Computed values

Compound & System & Theory & Remark & Result \\
\hline
hydroxylated anatase TiO2(001), with 4.7 terminal OH per nm² & N atom (in C8H26N4Zr; bonded to H, 2 C and Zr; donating an H bond to O; one of 2 alike) of reacted Zr(NMe2)4 (turned into C8H26N4Zr (with H2 from the slab, on O)), coverage 0.78 per nm² & PBEsol ΔSCF on r2SCAN+rVV10 geometries & not checked against measurements; the real surface's full reconstruction is left out; other products may be lower & N 1s binding energy shift with respect to N bound to 2 C and one Zr in gas-phase TDMAZr 2.00 eV \\
baddeleyite-type hafnium oxide & Sr$_{\mathrm{Hf}}$–N$_{\mathrm{O}}$ pair, charge +2, spin 1/2, on the O site with 3 Hf at a mean 2.08 Å, about C1 symmetry, nucleus: O with 1 N at 1.34 Å, 2 Hf at 2.14 to 2.36 Å and 1 Sr at 2.37 Å, 1.34 Å from the atom with the most spin & DD-PBE0 on HSE06 geometries & - & a$_{iso}$(¹⁷O) -13.5 MHz; anisotropic ¹⁷O hyperfine coupling constant b (A∥ = a + 2b) -25.6 MHz; ¹⁷O quadrupolar coupling constant C$_{Q}$ -11.8 MHz; spin-up minus spin-down electron count in the atom's Voronoi cell 0.139 electrons \\